First-principles data

[DFT-r2SCAN] cubic BaSnO3 (Pm-3m), Ta on the Ba site, 1 out of 7 (remark: doubtful: the result may have an error that comes from the set-up or the analysis): mean dopant-site bond length (CN = 12) = 2.748 Å
[EAM (force field)] TaMo6 (R-3) (remark: without LO-TO splitting): ω_max(Γ) = 257 cm^-1
[DFT-HSE06] TiV3C2P2 (P3m1), S substituting for P (next to 3 Ti and 3 V), 1 in 8: electronic density of states near the Fermi level (within about 0.4 eV) = 0.290 states/eV per atom
[DFT-PBEsol] cubic MgLaCuGa (F-43m), Pb on the Mg site, 1 out of 8: energy of substitution = 0.1 eV
[DFT-HSE06] orthorhombic ordered Ba0.5Ca0.5SnO3 (Pmn2_1), neutral Ca-on-Ba antisite, 40-site supercell: calculated maximum bandgap in the neighbourhood of the Fermi energy = 3.360 eV, calculated highest occupied to lowest unoccupied eigenvalue gap = 3.360 eV
[DFT-PBEsol] tetragonal Rb2PdI6 (I4/m), (101) face, 6.3 Å thick: surface formation energy = 0.1 J/m2
[DFT-PBEsol] tetragonal Fe4Pt5 (I4/mmm), (110) face, 22.7 Å thick: net magnetization = 1.5 μB per atom
[DFT-r2SCAN] La2PdCu3Ge4 (P-4m2), neutral Ge vacancy (site 2 of 3), 30-atom cell: mean outward NN displacement Δr around the defect = 0.063 Å, maximum host-atom displacement = 0.077 Å
[DFT-r2SCAN] tetragonal NpAsS (P4/nmm): heat of formation = -1.6 eV per atom
[DFT-r2SCAN] triclinic In4ZrTe4 (P-1): volume per atom = 33 Å³ per atom
[DFT-r2SCAN] cubic NpAl3 (Pm-3m), neutral Np-on-Al antisite, supercell of 32 atoms, under aluminum-rich conditions (remark: doubtful: it includes the strain energy of another functional's geometry): E_form = 2.6 eV
[DFT (LDA)] tetragonal MoPt8 (I4/mmm), (100) face, 8.3 Å thick: electronic density of states near the Fermi level (within about 0.2 eV) = 1.113 states/eV per atom
[DFT (LDA)] tetragonal ordered In0.8Al0.2P (I-4m2): transverse wave speed cT in a polycrystalline solid = 2.839 km s⁻¹, elastic-constant Debye temperature TD = 326.7 K
[HSE06+D3(BJ)] trigonal Ga11GeSe6S6 (P3), far configuration: calculated maximum bandgap in the neighbourhood of the Fermi energy = 1.101 eV, calculated highest occupied to lowest unoccupied eigenvalue gap = 1.101 eV
[DFT-HSE06] monoclinic Sc3SnO (C2/m), Mn on the Sn site, 1 out of 6 (remark: doubtful: the cell isn't fully relaxed): electronic density of states near the Fermi level (within about 0.4 eV) = 0.477 states/eV per atom, spin polarisation near the Fermi level = 4.36 %, total magnetization of the cell = 0.716 μB, largest local spin magnetic moment μ_spin = 4.068 μB
[r2SCAN+rVV10] hexagonal Ni5Si3 (P6_3/mcm): electronic density of states near the Fermi level (within about 0.4 eV) = 0.350 states/eV per atom